According to GGA-PBEsol, Mg2PN3 [Cmc21] (+1.5% uniaxial strain along [001], other dimensions held) has a theoretical lowest direct band-gap energy E_dir of 4.317 eV.
At the HSE12s level, SrCa2Te3 [P-3m1, trigonal] shows a theoretical lowest direct band-gap energy E_dir of 3.342 eV and a median energy of optical excitations of 5.810 eV.
According to SCAN, Rb2PtF6 [P-3m1, trigonal] has a theoretical lowest direct band-gap energy E_dir of 3.311 eV.
According to B3PW91, Ag2SnSSe2 [Cmc21, orthorhombic] (+3.38% shear strain between [010] and [100]) has a theoretical lowest direct band-gap energy E_dir of 1.283 eV.
According to HSE, SrHOF [P63mc, hexagonal] (+1.5% shear strain between [1-100] and [11-20]) has a theoretical lowest direct band-gap energy E_dir of 6.610 eV, a total energy per atom referenced to zero strain of 0.213 meV per atom and a shear stress σ_s of 0.322 GPa.
According to HSE, YSc3In2N6 [Amm2] (-3.6% biaxial strain in the (001) plane, other dimensions held) has a theoretical lowest direct band-gap energy E_dir of 1.959 eV.
At the DFT-LDA level, C6H8B2O4 [P-1, triclinic] (+1.2% biaxial strain in the (010) plane) shows a theoretical lowest direct band-gap energy E_dir of 3.412 eV.
According to DD-r2SCANH, BeZn3Se4 [P-43m, cubic] has a theoretical lowest direct band-gap energy E_dir of 3.380 eV.
At the HSE level, Mg4Zn3CdSe8 [C2, monoclinic] (+1.5% uniaxial strain along [001]) shows a theoretical lowest direct band-gap energy E_dir of 2.799 eV, a harmonic average of the effective mass of holes over crystal directions of 0.442 m0, a total energy per atom referenced to zero strain of 1.117 meV per atom and a uniaxial tensile stress (negative in compression) of 0.840 GPa.
According to HSE, Sc2CdS4 thiospinel has a theoretical lowest direct band-gap energy E_dir of 1.968 eV. Experimentally, Sc2CdS4 (Fd-3m) has an optical gap of 2.3 eV (spinel, optical absorption).
According to B3LYP, InAl3BAs5 [R3m] has a theoretical lowest direct band-gap energy E_dir of 0.713 eV.
At the DD-r2SCANH+SOC level, C7H8O2Se [P-1, triclinic] shows a theoretical lowest direct band-gap energy E_dir of 5.024 eV.